DFT results

Within B3LYP-D4/C-PCM with no outer waters, [Cd(C2H7NO)(H2O)4]²⁺(aq) (octahedral, singlet, ligand bound by 1 alcohol OH and 1 amine N, protonated at coordinated alcohol O; ligand, in any protonation state: ethanolamine) is found to have an O-H bond distance (most positive H) of 0.971 Å, a ZPE of 514.9 kJ/mol and a co-ordination number of the cadmium centre of 6.
aqueous-phase [Cu(C3H4N2)(H2O)2]+ (distorted T-shaped, singlet, ligand bound by 1 ring N, protonated at ring N; ligand, in any protonation state: imidazole) was studied in B3LYP-D4/C-PCM with no outer waters, where its O-H bond distance (most positive H) equals 0.971 Å, its ZPE equals 318.0 kJ/mol and its co-ordination number of the copper centre equals 3.
Within B3LYP-D4/C-PCM with no outer waters, [Pd(NH2OH)2(H2O)2]²⁺(aq) (square planar, singlet, ligand bound by 2 amine N, protonated at O on N ×2; ligand, in any protonation state: hydroxylamine) is found to have an O-H bond distance (most positive H) of 0.974 Å, a ZPE of 364.5 kJ/mol and a co-ordination number of the palladium centre of 4.
Within B3LYP-D4/C-PCM with no outer waters, the water-solvated [Cu(HS)(H2O)] complex (linear, singlet; ligand, in any protonation state: sulfide) is found to have an O-H bond distance (most positive H) of 0.973 Å, a ZPE of 86.4 kJ/mol and a co-ordination number of the copper centre of 2.
aqueous [In(C2H3N3)2(H2O)4]³⁺ (octahedral, singlet, ligand bound by 2 ring N, protonated at ring N ×2; ligand, in any protonation state: 1,2,4-triazole) was studied in B3LYP-D4/C-PCM with no outer waters, where its O-H bond distance (most positive H) equals 0.973 Å, its ZPE equals 588.1 kJ/mol and its co-ordination number of the indium centre equals 6.
aqueous [CrCl2(OH)(H2O)3] (octahedral, quartet) was studied in B3LYP-D4/C-PCM with no outer waters, where its O-H bond distance (most positive H) equals 0.973 Å, its ZPE equals 238.0 kJ/mol and its co-ordination number of the chromium centre equals 6.
aqueous-phase [Sr(C5H7O2)(H2O)6]+ (dodecahedral, singlet, ligand bound by 2 carbonyl O; ligand, in any protonation state: acetylacetonate) was studied in B3LYP-D4/C-PCM with no outer waters, where its O-H bond distance (most positive H) equals 0.969 Å, its ZPE equals 654.6 kJ/mol and its co-ordination number of the strontium centre equals 8.
aqueous-phase [VF(H2O)5]+ (S = 3/2 state in an octahedral environment) was studied in B3LYP-D4/C-PCM with no outer waters, where its O-H bond distance (most positive H) equals 0.971 Å, its ZPE equals 322.8 kJ/mol and its co-ordination number of the vanadium centre equals 6.
Within B3LYP-D4/C-PCM with no outer waters, aqueous [La(NH3)(OH)(H2O)7]²⁺ (tricapped trigonal prismatic, singlet) is found to have an O-H bond distance (most positive H) of 0.970 Å, a ZPE of 562.3 kJ/mol and a co-ordination number of the lanthanum centre of 9.
[Ru(NH2OH)(OH)(H2O)4]²⁺(aq) (octahedral, doublet, ligand bound by 1 amine N, protonated at O on N; ligand, in any protonation state: hydroxylamine) was studied in B3LYP-D4/C-PCM with no outer waters, where its O-H bond distance (most positive H) equals 0.974 Å, its ZPE equals 421.4 kJ/mol and its co-ordination number of the ruthenium centre equals 6.
aqueous [Co(OH)(H2O)5]⁺ (octahedral, quartet) was studied in B3LYP-D4/C-PCM with no outer waters, where its O-H bond distance (most positive H) equals 0.971 Å, its ZPE equals 350.6 kJ/mol and its co-ordination number of the cobalt centre equals 6.
Within B3LYP-D4/C-PCM with no outer waters, the water-solvated [MoF(OH)2(H2O)3] complex (S = 3/2 state in an octahedral environment) is found to have an O-H bond distance (most positive H) of 0.972 Å, a ZPE of 261.4 kJ/mol and a co-ordination number of the molybdenum centre of 6.